DFT results

| Crystal | Symmetry | Functional | net magnetic moment μ [Bohr magnetons per atom] |
|---|---|---|---|
| FeNiO3 | R-3 | r²SCAN | 0.40 |